First-principles data

According to rVV10, Hf2Se3 (R-3) has a density of states within about 0.2 eV of the Fermi level of 0.401 states/eV per atom.

According to LDA, intermetallic Co$_4$Ga (I4/m) (under biaxial strain of -1.2% in the (001) plane) has a density of states within about 0.2 eV of the Fermi level of 1.382 states/eV per atom, a spin polarisation near the Fermi level of -54.83 %, a largest spin moment on one atom of 1.199 μB, a magnetocrystalline anisotropy (positive for an easy axis) of 0.085 meV/atom, a magnetocrystalline anisotropy per volume (positive for an easy axis) of 1.317 MJ/m³ and an orbital moment of the most magnetic element of 0.058 μB.